{"compound": "bare Ru(0001)", "system": "surface Ru atom (bonded to 9 Ru, and to Cl of the adsorbate; level with the adsorbate-free surface's top heavy atom; one of 6 alike) beside intact adsorbed ZrCl4, coverage 0.99 per nm²", "method": "r²SCAN on r²SCAN+rVV10 geometries", "Bader charge of Ru (ground state) [e]": 0.06, "Bader charge of Ru (with the core hole, counting its charge) [e]": -0.22, "range of the initial-state Ru 3d5/2 shifts over the like atoms (highest less lowest) [eV]": 0.11}